Computed values

[r2SCAN] Si₀.₂Zr₀.₈O₂/InP interface (remark: a learned potential made the glass; this method failed its lab check): dielectric layer mass density = 4.483 g/cc, electronic dielectric constant of the gate insulator = 3.846
[r2SCAN] amorphous Si0.8Sr0.2O1.31N0.33 on GaN (remark: a learned potential made the glass): dielectric layer mass density = 2.853 g/cc, electronic dielectric constant of the gate insulator = 2.577